formula & symmetry & case & theory & enthalpy of formation [eV/atom] \\
\hline
AlTe8Se7O32 & P1 & - & r²SCANh & -0.95 \\
Zr$_{8}$PbGe$_{7}$O$_{32}$ & I$\bar{4}$ & non-spin-polarized & hybrid DFT (HSE06) & -2.58 \\
Al$_{3}$Sr & P6$_{3}$/mmc & - & DFT (r2SCAN) & -0.23 \\
Ga$_{4}$HgAs$_{4}$S & Cm & - & HSE06+D3 & -0.40 \\
ordered Sc$_{0.25}$Ga$_{0.75}$N & Cm & - & r²SCAN+rVV10 & -0.95 \\
V$_{3}$Ti & Immm & non-spin-polarized & DFT (r2SCAN) & 0.07 \\
Au$_{4}$K$_{3}$ & Cmcm & - & DFT (r2SCAN) & -0.34 \\
Rb2Zr3Te6 & C2/m & - & DFT (r2SCAN) & -1.18 \\